## stannite Ag2ZnGeS4
MS-B86bl results
V/N: 21.9 A^3/atom

## In5GaP4As2 [#156], at the lattice parameters of In5GaP4Sb2
HSE06 hybrid DFT results
theoretical lowest direct band-gap energy E_dir: 0.338 eV

## La2CdCu [Amm2]
SG4 results
theoretical energy band gap: 0.00 eV

## ordered Sn0.4Ge0.6Se0.4Te0.6 [#160]
PET-OMat-S (machine-learned potential) results
formation energy: -0.21 eV atom⁻¹